Co3Ta (space group R-3m, No. 166), +3% [0001] uniaxial strain by DFT-PBE → DOS near E_F (about ±0.4 eV) 1.165 states/eV per atom, energy difference ΔE with respect to the unstrained lattice 12.32 meV per atom, uniaxial stress σ (positive in tension) 11.11 GPa
AgHf2 (space group I4/mmm, No. 139) by DFT-PBEsol → frequency of the lowest Γ-point optical mode (negative values denote imaginary frequencies) 109.7 cm⁻¹
GeSi2 (space group Cm, No. 8), +0.8% [010] uniaxial strain by Tersoff (force field) → energy difference ΔE with respect to the unstrained lattice 0.529 meV per atom, uniaxial stress σ (positive in tension) 0.940 GPa
BiPrTe2Cl2 (space group P4mm, No. 99), -0.5% [110] uniaxial strain by PBE+D3 → largest atomic spin magnetic moment 2.174 μ_B
Pb2SbNbO6 (space group Amm2), +2.4% biaxial strain in the (001) plane, other dimensions held by DFT-PBEsol → orientationally averaged effective hole mass (harmonic average) 0.452 m₀, energy difference ΔE with respect to the unstrained lattice 9.728 meV per atom, avg. in-plane stress (+ = tension) 4.235 GPa
cubic RbCdF3 (space group Pm-3m) by HSEsol → calculated energy gap 5.05 eV
Sn4In3Au (space group C2/m, No. 12) by DFT-PBE → average In-site bond length (8 nearest neighbors) 3.241 Å
ordered Sn0.2Si0.8C (space group Imm2, No. 44) by DFT-r2SCAN → calculated minimum direct band gap 1.330 eV
CdNa6Br8 (space group Fm-3m, No. 225) by r2SCAN+D3(BJ) → bulk elastic modulus 21 GPa
VScAs2 (space group R-3m, No. 166), +1.6% (0001) biaxial strain by DFT-r2SCAN → calculated energy gap 0.00 eV
Pd2YSi2 (space group I4/mmm, No. 139), constrained to the YNi2Si2 lattice by r2SCAN+rVV10 → DOS near E_F (about ±0.2 eV) 0.406 states/eV per atom
NiCoMoSi3 (space group R3m, No. 160) by DFT-PBEsol → volume per atom 13.4 Å3/atom